formula & symmetry & case & functional & remark & result \\
\hline
face-centered tetragonal In (001) & - & t$_{film}$ = 15.7 Å & r2SCAN & - & density of states within about 0.2 eV of the Fermi level 0.451 states/eV per atom \\
tetragonal WSi$_2$ & - & - & AM05 & - & density of states within about 0.2 eV of the Fermi level 0.082 states/eV per atom \\
InBi & P4/nmm, #129 & - & LDA & doubtful & density of states within about 0.2 eV of the Fermi level 0.268 states/eV per atom \\
HfZrCN (11$\bar{2}$0) & R3m, #160 & t$_{film}$ = 8.1 Å & rev-vdW-DF2 & - & density of states within about 0.2 eV of the Fermi level 0.269 states/eV per atom \\
WMo & Cmmm & (100) surface, 9.4 Å film & PBE & doubtful & density of states within about 0.2 eV of the Fermi level 1.002 states/eV per atom \\
CuGaAl & - & (110)-oriented film, slab thickness of about 8 Å & PBEsol & - & density of states within about 0.2 eV of the Fermi level 0.484 states/eV per atom \\
FeNiB$_2$ (010) & Pmn2$_1$, #31 & t$_{film}$ = 20.8 Å & r2SCAN & doubtful & density of states within about 0.2 eV of the Fermi level 0.401 states/eV per atom \\
HfZrSi2 & Pmn21 & (100) surface, 5.6 Å film & r2SCAN & - & density of states within about 0.2 eV of the Fermi level 0.347 states/eV per atom \\
Ga$_3$NPAs & P3m1, #156 & - & PBE & - & density of states within about 0.2 eV of the Fermi level 0.088 states/eV per atom; shear modulus (Hill average) 42.31 GPa; Young's modulus (Hill average) 108.2 GPa; elastic constant C11 132.9 GPa; elastic constant C12 58.13 GPa; elastic constant C13 43.87 GPa \\
marcasite FeTe2 & Pnnm & (010) surface, 12.2 Å film & LDA & doubtful & density of states within about 0.2 eV of the Fermi level 0.780 states/eV per atom \\
Ag & R-3m & - & r2SCAN+rVV10 & - & density of states within about 0.2 eV of the Fermi level 0.271 states/eV per atom; mean Fermi velocity 13.59 10⁵ m/s \\
RuCoSi$_2$ & P2$_1$, #4 & - & PBEsol & - & density of states within about 0.2 eV of the Fermi level 0.566 states/eV per atom; spin polarisation near the Fermi level -13.15 %; largest spin moment on one atom 0.593 μB \\
Hf$_3$SnSe$_8$ & P$\bar{3}$m1, #164 & 2D sheet, thickness 1 layer & PBE+D3(BJ) & - & density of states within about 0.2 eV of the Fermi level 0.127 states/eV per atom \\
rock salt TiN (110) & - & t$_{film}$ = 13.4 Å & r2SCAN & - & density of states within about 0.2 eV of the Fermi level 0.411 states/eV per atom \\
SrZnAlSi$_2$ (11$\bar{2}$0) & P3m1, #156 & t$_{film}$ = 8.3 Å & PBE+D4 & - & density of states within about 0.2 eV of the Fermi level 0.536 states/eV per atom \\
3R-NbS2 & R3m & - & rev-vdW-DF2 & - & density of states within about 0.2 eV of the Fermi level 0.935 states/eV per atom; mean Fermi velocity 2.260 10⁵ m/s \\